DFT results

Formula, Space group, Theory, Result
tetragonal ordered Hg0.5Zn0.5Cl, I4/mcm, r2SCAN+rVV10, shortest Zn–Cl distance 2.28 Å; Hg–Hg nearest-neighbor distance 3.03 Å
La6As3PS2, C2/m, r2SCAN+rVV10, shortest La–P distance 2.99 Å; shortest La–As distance 3.02 Å; shortest La–S distance 3.02 Å